DFT (r2SCAN) gives Sn₂STe (space group P4/mmm) (at 1 GPa) a calculated bandgap energy of 0.00 eV.

vdW-DF2 gives the tin copper oxide SnCuO₂ (space group P4mm) a calculated bandgap energy of 0.00 eV.